Computed values

Crystal; Space group; Case; Functional; Refractive index n at 589 nm with electron-hole interaction; observed
1:2 ordered perovskite Ba3MgO9Ta2; -; at 3 GPa; HSE06+BSE; 2.192; -
Al2Ca2O5; Ima2; -; HSE06+BSE; 1.884; -
BiLaO6Sc2; Pmn21; -; HSE06+BSE; 2.475; -
LaO3Y; P-6m2; under biaxial strain of -1.6% in the (0001) plane; HSE06+BSE; 1.938; -
KNbO3; Amm2; at 7.5 GPa; HSE06+BSE; 2.409; KNbO3 (Amm2) at ambient pressure: refractive index 2.3
ScB2N3; P63/m; on the lattice of AlB2N3; G0W0+BSE; 2.446; -
IO6PbSc; P312; lattice parameters set to GaPbIO6 values; G0W0+BSE; 2.001; -
rhombohedral AlBiO3; -; under biaxial strain of +2% in the (10-10) plane; G0W0+BSE; 2.470; -
cubic perovskite CaO3Sn; -; -; HSE06+BSE; 1.989; -
wurtzite MgTe; -; +3.6% shear, axes [1-100] and [11-20]; HSE06+BSE; 2.747; -
orthorhombic perovskite MgTiO3; Pnma; -; HSE06+BSE; 2.482; MgTiO3 (geikielite (hexagonal), R-3): refractive index 2.19 (mean index)
Sc2Ti2O7; Fd-3m; at 8 GPa; HSE06+BSE; 2.421; -
GaO3Si; P-31m; +1.5% shear, axes [1-100] and [0001]; G0W0+BSE; 1.826; -
PbSc2ZrO6; R32; -; G0W0+BSE; 2.488; -
BeCdO4Si; I-4; -; G0W0+BSE; 1.769; -
BeMgS6Zn4; Cm; +2% uniaxial strain parallel to [100]; G0W0+BSE; 2.412; -